## HfO2 in Pca21, La on Hf's site next to Ta on Hf's site
PBE0 results
metastable transition level ε(−1/−2) measured from the VBM: 5.70 eV
metastable transition level ε(−2/−3) measured from the VBM: 5.62 eV